## orthorhombic CdVO3 (1 0 0) surface [Pnma], 7.1 Å thick film
PBEsol+SOC results
magnetic moment: 0.2 Bohr magnetons per atom

## rhombohedral LaPdGaAl (11-20) surface [R3m], 4.2 Å thick film
r²SCAN results
density of states within about 0.2 eV of the Fermi energy: 1.156 states/eV per atom

## monoclinic Mg3SSe2 [Cc]
r²SCAN results
CBM effective mass: 0.23 m_0

## rhombohedral CaAuBi [R-3m], neutral calcium-on-gold antisite defect, 24 atoms/cell
r²SCAN results
average outward displacement of the defect's nearest neighbors: 0.016 angstrom
largest host-atom relaxation distance: 0.430 angstrom

## Al5InGa2Sb4As4 [P1]
SevenNet-l3i5+D3(BJ) (machine-learned potential) results
K0: 59 GPa

## tetragonal MgCdZnO3 [P-4m2], neutral zinc vacancy defect, 48-site supercell, all Δμ = 0 relative to the elemental phases
vdW-DF-C09 results
remark: doubtful: it includes the strain energy of another functional's geometry
formation enthalpy: 6.5 eV

## hexagonal CaZnPb (10-10) surface [P6_3mc], 12.2 Å thick film
r2SCAN+SOC results
density of states within about 0.2 eV of the Fermi energy: 0.420 states/eV per atom

## monoclinic ordered In0.2Ga0.8P0.8As0.2 (0 1 0) surface [Cm], 3.9 Å thick film
HISS+SOC results
conduction band minimum below the vacuum level: 3.5 eV

## tetragonal copper aluminum ditelluride [I-42d]
SCAN0 results
computed max. energy gap near EF: 3.188 eV
computed energy gap between occupied and unoccupied states: 3.188 eV
lab value: band gap = 2.06 eV (approximate)

## tetragonal Hf5Co2Au [I4/mcm], neutral native hafnium interstitial, 32 atoms/cell
HSE results
density of states within about 0.4 eV of the Fermi energy: 0.623 states/eV per atom

## Zn3Se2Te [P3m1], P substituting for Se (site 1 of 2), 1 in 8
rSCAN results
remark: doubtful: it includes the strain energy of another functional's geometry
energy of substitution: 1.7 eV

## hexagonal ordered Si0.5Ge0.5 [P6_3mc], vanadium substituting for silicon (site 1 of 3), 1 in every 18 substituted
r²SCAN results
remark: doubtful: the moment doesn't fit the electron count, so bands are partly filled on this k-mesh
total spin moment per cell: 1.878 μB
max. atomic spin moment ms: 1.908 μB

## TiRu2Ge [Fm-3m], (110) surface, 8.5 Å film
r2SCAN+SOC results
density of states within about 0.2 eV of the Fermi energy: 0.474 states/eV per atom

## Li2AcBS4 [I-42m]
PET-MAD-S 1.6 (machine-learned potential) results
heat of formation: -1.5 eV per atom

## tetragonal Sr3Lu2O5Te [P4/mmm]
r²SCAN results
mean atomic volume: 19 A^3/atom

## rock-salt ScS [Fm-3m], Se substituting for S, 12.5% Se
r2SCAN-L results
density of states within about 0.4 eV of the Fermi energy: 0.520 states/eV per atom

## rhombohedral In3Te4 [R-3m], chlorine substituting for tellurium (3-fold site), 1 in every 16 substituted
rVV10 results
remark: doubtful
density of states within about 0.4 eV of the Fermi energy: 0.326 states/eV per atom

## tetragonal samarium vanadate (0 0 1) surface [I4_1/a], 11.3 Å thick film
GGA-PBEsol results
magnetic moment: 0.8 Bohr magnetons per atom

## tetragonal mercury sulfide [P4_2/mnm]
r2SCAN-L results
remark: doubtful: it includes the strain energy of another functional's geometry
heat of formation: -0.1 eV per atom
lab value: HgS (cinnabar, P3121): formation enthalpy = -13.9 kcal/mol (red form)

## orthorhombic Ba2HfOS3 (0 1 0) surface [Immm], 7.5 Å thick film
HSE results
specific surface energy: 0.7 J/m2

## tetragonal WPt5Zn4 [P4/mmm]
GGA-PBEsol results
heat of formation: -0.5 eV per atom

## SrCoTeO5 [C2/c], (110) surface, 10.4 Å film
GGA-PBEsol results
density of states within about 0.2 eV of the Fermi energy: 0.275 states/eV per atom
near-EF spin polarization: -98.46 %
max. atomic spin moment ms: 2.406 μB

## monoclinic TlInF3 (1 1 0) surface [C2/m], 4.2 Å thick film
vdW-DF3-opt1 results
conduction band minimum below the vacuum level: 3.5 eV

## trigonal Co2Ga3 [P-3m1]
LDA results
heat of formation: -0.4 eV per atom

## monoclinic CuNi3Sn2Sb (0 1 0) surface [Cm], 6.0 Å thick film
r²SCAN results
density of states within about 0.2 eV of the Fermi energy: 0.600 states/eV per atom

## monoclinic ordered WSe0.5Te1.5 [Cm]
r2SCAN+rVV10 results
remark: doubtful
hole effective mass mh* harmonically averaged over directions: 1.167 m_0

## tetragonal platinum(II) sulfide [P4_2/m], cobalt substituting for platinum (site 3 of 3), 6.25% Co-doped
r²SCAN results
total spin moment per cell: 1 μB
max. atomic spin moment ms: 1.123 μB

## InGa3PSb3 [Amm2], S substituting for Sb (next to 3 Ga and 1 In), 1 in 12
TASK results
computed max. energy gap near EF: 0.511 eV
computed energy gap between occupied and unoccupied states: 0.000 eV

## tetragonal TiNiGe2 (1 0 1) surface [P4/nmm], 10.1 Å thick film
r2SCAN+rVV10 results
density of states within about 0.2 eV of the Fermi energy: 0.632 states/eV per atom

## tetragonal SrGa6 [P4/mmm], neutral hydrogen interstitial, 28 atoms/cell
WC results
density of states within about 0.4 eV of the Fermi energy: 0.314 states/eV per atom

## Zr5AlPb2 [I4/mcm]
GGA-PBEsol results
remark: without LO-TO splitting
highest-frequency Γ mode without LO–TO splitting: 351 cm-1

## tetragonal Sc3BiTe2 [I4/mmm]
r2SCAN+D3(BJ)-ATM results
mean atomic volume: 26 A^3/atom